Simulation summary

At the PBEsol ΔSCF on r2SCAN geometries level, the (N_i–Sn_Hf) defect complex in monoclinic hafnium(IV) oxide (charge -3, on the O site with 3 Hf at 2.04 to 2.14 Å, atom: N with 3 Hf at 2.12 to 2.24 Å, 1 Sn at 2.14 Å and 5 O at 2.45 to 2.74 Å, part of the defect) (remark: such values missed their lab check) shows a N 1s BE shift referenced to the nitrogen-on-oxygen defect with charge -1 of -0.60 eV.
At the PBEsol ΔSCF on r2SCAN+rVV10 geometries level, an N atom (in C6H14N; bonded to 2 C, and to Ru of the surface) of the adsorbed product of the step SiH3(NiPr2) → SiH3* + NiPr2* on bare Ru(0001) (coverage 0.99 per nm²) (remark: not checked against measurements; the product may have lower forms) shows a N 1s CLS (reference: N bonded to 2 C and Si in SiH3(NiPr2) gas, WF of the adsorbate-free surface added) of -1.22 eV.
At the PBEsol ΔSCF on r2SCAN+rVV10 geometries level, an N atom (bonded to 2 C and Zr) of intact adsorbed Zr(NMe2)4 on bare Mo(110) (coverage 0.89 per nm²) (remark: not checked against measurements; the hole is probably overscreened in this small cell; a charge-transfer final state, so the main line may lie higher) shows a N 1s XPS chemical shift vs. N bonded to 2 C and Zr in gas-phase Zr[N(CH3)2]4 (adsorbate-free surface work function added) of 0.05 eV.
According to PBEsol ΔSCF on r2SCAN+rVV10 geometries, an N atom (in C4H12NSi; bonded to 2 C and Si; accepting an H bond from O) of the adsorbed product of the step O-H* + SiMe2(NMe2)2 → O-SiMe2(NMe2)* + HNMe2 on amorphous SiO2 with a surface OH density of 4.1 nm⁻² (at a coverage of 0.69/nm²) (remark: not checked against measurements; one small patch, and a learned potential made the glass; the surface is metastable, as it has a lower form; the product may have lower forms) has a N 1s BE shift referenced to N attached to 2 C and one Si in BDMADMS vapor of 0.94 eV.
At the r2SCAN ΔSCF level, Mo_Ga in wurtzite gallium mononitride in #186 (charge +3, atom: N with 1 Mo at 1.87 Å and 3 Ga at 2.08 Å, 1.9 Å from the defect) (remark: such values missed their lab check; less sure, as charge may have moved towards the hole) shows a N 1s XPS chemical shift relative to the defect-free host of 2.04 eV and a final-state contribution to the N 1s core-level shift relative to the perfect crystal of -0.34 eV.
At the PBEsol ΔSCF on r2SCAN geometries level, the (H_i–N_O) defect complex in hafnium(IV) silicate in #141 (charge 0, atom: N with 1 H at 1.03 Å, 1 Si at 1.70 Å and 2 Hf at 2.17 to 2.29 Å, part of the defect) (remark: such values missed their lab check) shows a N 1s BE shift referenced to the nitrogen-on-oxygen defect with charge -1 of 2.09 eV.
At the PBEsol ΔSCF on r2SCAN+rVV10 geometries level, an N atom (in ClH4HfN2; bonded to 2 H and Hf; one of 2 alike) of the adsorbed product of the step N-HfCl2(NH2)* + NH3 → N-HfCl(NH2)2* + HCl (earlier: HfCl4 binds at N-H and loses Cl as HCl, then NH3 replaces the grafted group's Cl with NH2, releasing HCl) on Si3N4(0001) (β phase, NH2: 6.0 nm⁻², NH: 6.0 nm⁻²) (at a coverage of 0.67/nm²) (remark: not checked against measurements; the product may have lower forms) shows a N 1s CLS relative to N coordinated to 3 H in an isolated NH3 molecule of -4.63 eV.
At the RPBE ΔSCF on r2SCAN+rVV10 geometries level, an N atom (in C6H19N3Si; bonded to H, 2 C and Si) of reacted SiH(NMe2)3 (rearranged) on p(2×2)-O/Ir(111) (0.25 ML, fcc hollow) (at a coverage of 0.98/nm²) (remark: not checked against measurements; other products may be lower; the hole is probably overscreened in this small cell) shows a ΔBE(N 1s) vs. N bonded to 2 C and Si in SiH(NMe2)3(g) (adsorbate-free surface work function added) of 2.61 eV.
According to PBEsol ΔSCF on r2SCAN geometries, an N atom (bonded to 4 Ti at 1.98 to 2.19 Å and 1 La at 2.50 Å; bonded to the added La; in the electrode's outer plane) at La on Ti's site (0.5 Å outside the electrode's outer plane) in a stack of O-enriched TiN(001)/monoclinic HfO2(010)/TiN(001) heterostructure (O excess of 3.7 nm⁻²) (remark: atoms' shifts narrowly missed their lab check; one small model of the interface) has a N 1s core-level shift relative to the same atom in the defect-free structure of -0.50 eV, a contribution of initial-state effects to the nitrogen 1s XPS shift compared with the same atom without the defect of -0.51 eV and a N 1s ΔBE, final-state part (with defect minus without, same atom) of 0.01 eV.
According to PBEsol ΔSCF on r2SCAN geometries, the (Sn_Si–N_Si) defect complex in diamond cubic elemental silicon (charge -1, atom: N with 3 Si at 1.83 to 1.84 Å, part of the defect) (remark: such values missed their lab check; one k-point can split like atoms by about 0.3 eV) has a N 1s BE shift referenced to the nitrogen-on-silicon defect with charge -1 of -0.08 eV.
At the HSE06 ΔSCF on r2SCAN+rVV10 geometries level, an N atom (in F2N; bonded to 2 F, and to Ge of the surface) of reacted NF3 (split into F2N (on Ge) and F (on Ge)) on adsorbate-free Ge(100) with buckled Ge-Ge dimers in a p(2×2) arrangement (at a coverage of 0.78/nm²) (remark: not checked against measurements; other products may be lower; less sure, as electrons probably drifted into a level that the hole pulls down) shows a N 1s CLS relative to N coordinated to 3 F in an isolated NF3 molecule of -8.07 eV.
According to RPBE ΔSCF on r2SCAN+rVV10 geometries, an N atom (bonded to 2 C and Sn; one of 2 alike) of intact adsorbed Sn(NMe2)4 on bare, unpassivated (110) RuAl (at a coverage of 1.00/nm²) (remark: not checked against measurements; partly dissociated, with a bond stretched by over 18%; at best metastable, as a reacted form is lower) has a ΔBE(N 1s) relative to N bound to 2 C and Sn in TDMASn vapor after adding the pre-adsorption work function φ of -1.00 eV.
According to RPBE ΔSCF on r2SCAN+rVV10 geometries, an N atom (bonded to C and N, and to Ti of the surface) of intact adsorbed 1,2,4-triazole on bare, unpassivated (100) TiN (at a coverage of 0.86/nm²) (remark: not checked against measurements) has a core-level N 1s binding-energy shift (relative to N bonded to C and N in gaseous triazole, after adding the adsorbate-free surface's work function) of -2.78 eV.
At the PBEsol ΔSCF on HSE06 geometries level, an N atom (bonded to 1 Si at 1.94 Å and 3 Ga at 1.97 to 2.13 Å; 1.9 Å from the defect's centre; 0.6 Å into the Al0.25Ga0.75N from the interface at the N face (000-1) of Al0.25Ga0.75N) at a Si dangling bond (backed by three N) (charge +1; 0.6 Å into the amorphous Si3N4 from the interface at the N face (000-1) of Al0.25Ga0.75N) in a stack of Si3N4/Al0.25Ga0.75N system (polar Al0.25Ga0.75N orientations) (remark: atoms' shifts narrowly missed their lab check; one small model of the interface) shows a N 1s XPS peak shift towards higher binding energy from the mean peak position inside defect-free Al0.25Ga0.75N of 0.96 eV, an initial-state (IS) core-level shift ΔEIS of N 1s, with the mean binding energy inside the defect-free Al0.25Ga0.75N taken as zero of 1.23 eV and a screening part of ΔBE(N 1s) vs. avg. BE inside defect-free Al0.25Ga0.75N of -0.27 eV.
According to HSE06 ΔSCF on r2SCAN+rVV10 geometries, an N atom (in C2H6N; bonded to 2 C, and to Ga of the surface) of reacted Ti(NMe2)4 (split into C6H18N3Ti (on O and Zn) and C2H6N (on Ga)) on bare non-crystalline InGaZnO4 (at a coverage of 0.86/nm²) (remark: not checked against measurements; one small patch, and a learned potential made the glass; other products may be lower) has a N 1s XPS chemical shift vs. N bonded to 2 C and Ti in gas-phase Ti[N(CH3)2]4 of 0.87 eV.
At the r2SCAN ΔSCF level, the (Ga_i–N_O) defect complex in β-gallium sesquioxide (charge +2, on the Ga site with 4 O at 1.84 to 1.87 Å and the O site with 3 Ga at 1.84 to 1.94 Å, atom: N with 4 Ga at 1.81 to 1.98 Å, part of the defect) (remark: such values missed their lab check) shows a N 1s BE shift referenced to the nitrogen-on-oxygen defect with charge -1 of 2.08 eV, an initial-state term of ΔEB(N 1s) (reference: N on the O site, defect charge -1) of 2.03 eV and a final-state component of the N 1s CLS (vs. N_O with q = -1) of 0.05 eV.